First-principles data

We ran HSE06 hybrid DFT on a neutral Au-on-Se antisite in AuTeSe in P2/c (24-atom cell) and found that its density of states within about 0.4 eV of the Fermi level is 0.208 states/eV per atom. When a CuAgLa2(110) slab in P4/mmm, no. 123 (13.1 Å thick film) is calculated with r2SCAN meta-GGA, the work function is 2.82 eV. We ran r2SCAN meta-GGA on an Al5Rh6Ti(010) slab in Cmmm, no. 65 (19.0 Å thick film) and found that its surface energy is 1.81 J/m2. We ran r2SCAN meta-GGA on an ordered GaAs0.5Sb0.5(010) slab in Pmn21, no. 31 (16.7 Å thick film) and found that its electron affinity is 4.23 eV. When Al2NP in P3m1, no. 156 is calculated with r2SCAN meta-GGA, the lattice constant a is 3.487 Å and the lattice constant c is 11.41 Å. We ran GGA-PBEsol on an ordered RhAs0.5Sb0.5(001) slab in P21/c, no. 14 (11.5 Å thick film) and found that its work function is 4.73 eV. We ran HISS on a Ni5Ge(010) slab in Cmmm, no. 65 (5.2 Å thick film) and found that its theoretical band gap is 0.00 eV. We ran r2SCAN meta-GGA on GaInPd4Sr2 in C2/c, no. 15 and found that its volume is 22.9 Å³/atom. When LiSiGeAs3 in Cc, no. 9 is calculated with r2SCAN meta-GGA, the density is 4.137 g/cm³, the mean distance to the nearest neighbour is 2.366 Å, the lattice constant a is 6.979 Å, the lattice constant b is 11.86 Å, the lattice constant c is 6.973 Å and the β of the conventional cell is 112.4 °. We ran PET-OMat-S (machine-learned potential) on Zr8Si in I4/mmm, no. 139 and found that its volume is 21.7 Å³/atom. We ran mBEEF on a (100) film of YNi2Zn4 (about 10 Å thick (on the ordered crystal's own axes), with Hg for the outermost Zn) (remark: doubtful) and found that its density of states within about 0.2 eV of the Fermi level is 0.609 states/eV per atom. We ran PET-OMAD-S (machine-learned potential) on an ultrathin sheet of MoNbS4 in Cm, no. 8 (1 ML) (remark: doubtful: it includes the strain energy of another functional's geometry) and found that its formation energy is -1.05 eV/atom.